Simulation summary

| Compound | Space group | Theory | Result |
|---|---|---|---|
| HgInAsSe | No. 160 | PET-OMAD-S (machine-learned potential) | energy of formation -0.22 eV per atom |
| GdSb₂ | No. 129 | PBEsol+U | net moment 0.00 μB per atom |
| Pt₅PbGe | No. 123 | r²SCAN | volume 16.9 Å³ per atom |
| K₂ZrF₄Br₂ | No. 139 | HSE06 | energy of formation -3.01 eV per atom |